Calculations on Ag(111) on La2SiO5(100) (X1 oxyorthosilicate structure) with r2SCAN+rVV10 (remark: this method failed a lab check: a work of adhesion's change between two substrates) yield an interface separation energy of 0.770 J/m2, an interfacial work of adhesion (bounded above by 2γ of the metal) of 0.775 J/m2 and a wetting angle of 112 °.
With r2SCAN+rVV10, we obtain for Fd-3m CoAl2O4(110) on P31c Ge3N4(10-10) a work of separation per unit area of 2.14 J/m2, a shortest interatomic distance across the interface of 1.74 angstrom and an interface dipole of -0.195 eV.
Calculations on a film of orthorhombic BaAg2(011) on kesterite-type Cu2ZnGeTe4(100) with r2SCAN+rVV10 (remark: this method failed a lab check: work of separation) yield a work of separation per unit area of 1.30 J/m2.
Calculations on a film of orthorhombic SrZnO2(101) on hexagonal InGaO3(10-12), lattice match 3 with r2SCAN+rVV10 yield a work of separation per unit area of 1.50 J/m2, a shortest interatomic distance across the interface of 2.06 angstrom and an interface dipole of -2.37 eV.
Calculations on a film of rhombohedral AlF3(10-14) on cubic Ge(110) with r2SCAN+rVV10 yield a work of separation per unit area of 0.607 J/m2, a shortest interatomic distance across the interface of 2.10 angstrom and an interface dipole of 2.15 eV.
Calculations on a film of hexagonal Mg(10-10) on hexagonal YCu5(10-10) with r2SCAN+rVV10 yield a work of separation per unit area of 2.15 J/m2, a shortest interatomic distance across the interface of 2.49 angstrom and a contact potential difference V_CPD of -0.682 eV.
Calculations on a film of tetragonal YPO4(100) on hexagonal MoSe2(0001) with r2SCAN+rVV10 yield a work of separation per unit area of 0.358 J/m2, a shortest interatomic distance across the interface of 3.06 angstrom and an interface dipole of 0.188 eV.
With r2SCAN+rVV10, we obtain for a film of monoclinic MgWO4(010) on trirutile ZnSb2O6(100) a work of separation per unit area of 0.787 J/m2, a shortest interatomic distance across the interface of 2.02 angstrom and an interface dipole of -0.764 eV.
Calculations on a film of monoclinic Bi2Se3O10(100) on monoclinic As2Te3(001) with r2SCAN+rVV10 yield a work of separation per unit area of 0.215 J/m2, a shortest interatomic distance across the interface of 3.17 angstrom and an interface dipole of 0.609 eV.
With r2SCAN+rVV10, we obtain for a film of orthorhombic SrN6(011) on cubic InP(110) a work of separation per unit area of 0.619 J/m2, a shortest interatomic distance across the interface of 2.35 angstrom and an interface dipole of -0.446 eV.
Calculations on a film of trigonal Ag2F(01-11) on cubic TaN(100) with r2SCAN+rVV10 yield a work of separation per unit area of 2.42 J/m2, a shortest interatomic distance across the interface of 2.02 angstrom and a contact potential difference V_CPD of 1.53 eV.
With r2SCAN+rVV10, we obtain for a film of β-SiB3(100) on cuprite Cu2O(110), lattice match 2 a work of separation per unit area of 3.23 J/m2, a shortest interatomic distance across the interface of 1.43 angstrom and an interface dipole of 0.842 eV.
With r2SCAN+rVV10, we obtain for a film of scheelite ZrGeO4(001) on orthorhombic AlInN2(010) [wurtzite (10-10)] a work of separation per unit area of 1.90 J/m2, a shortest interatomic distance across the interface of 1.86 angstrom and an interface dipole of 0.317 eV.
Calculations on F-43m TiPtGe(110) on F-43m BAs(110) with r2SCAN+rVV10 yield a work of separation per unit area of 2.25 J/m2, a shortest interatomic distance across the interface of 2.19 angstrom and an interface dipole of -0.845 eV.
Calculations on a film of tetragonal BiOCl(001) on rhombohedral BaTiO3(11-20) with r2SCAN+rVV10 yield a work of separation per unit area of 0.419 J/m2, a shortest interatomic distance across the interface of 3.01 angstrom and an interface dipole of 0.380 eV.
Calculations on a film of cubic PbSe(110) on tetragonal CuAlS2(110) with r2SCAN+rVV10 yield a work of separation per unit area of 0.647 J/m2, a shortest interatomic distance across the interface of 2.42 angstrom and an interface dipole of -1.23 eV.